Computed values

[SevenNet-0 (machine-learned potential)] LaNi4Y2Zn2(010) (space group #12), 4.1 Å thick film: surface energy = 1.02 J/m^2
[DFT-LDA] H5NiSr2(100) (space group #107), 10.3 Å thick film (remark: doubtful: it includes the strain energy of another functional's geometry): surface energy = 0.82 J/m^2
[r²SCAN] BGa2P3(010) (space group #8), 5.4 Å thick film: surface energy = 1.00 J/m^2
[MS2] rock-salt strontium sulphide(110), 10.6 Å thick film (remark: doubtful: it includes the strain energy of another functional's geometry): surface energy = 0.92 J/m^2
[MACE-MPA-0 (machine-learned potential)] LaZn4(100) (space group #63), 6.2 Å thick film: surface energy = 1.02 J/m^2
[GGA-PBEsol] Ca2CuFeO3Se(100) (space group #129), 3.8 Å thick film: surface energy = 0.73 J/m^2
[mBEEF] Pd5Se2(001) (space group #15), 13.6 Å thick film (remark: doubtful: it includes the strain energy of another functional's geometry): surface energy = 0.63 J/m^2
[r²SCAN] Pd2AuBi (space group Fm-3m), (110) surface, 7.0 Å film: surface energy = 0.80 J/m^2
[PET-OMAD-S (machine-learned potential)] GaInTe3(010) (space group #14), 8.1 Å thick film: surface energy = 0.16 J/m^2
[r²SCAN] Mn3Ni2 (space group P4/mmm), (001) surface, 7.6 Å film: surface energy = 3.12 J/m^2
[r2SCAN+SOC] IrLa4Ru(100) (space group #65), 9.4 Å thick film (remark: doubtful: it includes the strain energy of another functional's geometry): surface energy = 0.71 J/m^2
[DFT-LDA] F6NaRb2Rh(110) (space group #225), 9.0 Å thick film (remark: doubtful: it includes the strain energy of another functional's geometry): surface energy = 0.62 J/m^2
[PET-OMat-S (machine-learned potential)] MoRh2 (space group Pnma), (100) surface, 7.1 Å film: surface energy = 2.51 J/m^2
[GGA-PBEsol] O4PbZr(110) (space group #109), 4.9 Å thick film: surface energy = 1.04 J/m^2
[HSE] Ti3RhZn2 (space group P4mm), (110) surface, 4.4 Å film (remark: doubtful: it includes the strain energy of another functional's geometry): surface energy = 1.84 J/m^2
[r2SCAN+SOC] CaInNSr(001) (space group #63), 9.9 Å thick film (remark: doubtful: it includes the strain energy of another functional's geometry): surface energy = 0.67 J/m^2